DFT results

crystal; system; theory; remark; transition-state Bader charge of the reacting Si atom [e]; transition-state Bader charge of the reacting C atom [e]
OH-terminated amorphous SiO2 (4.1 OH nm⁻²); reaction acetone → C3H6O* (in which the surface's O-Si bond parts), 1.45 nm² surface unit cell; r2SCAN+rVV10; "one patch of a glass that a learned potential made; the slab has a lower form"; 3.34; 0.87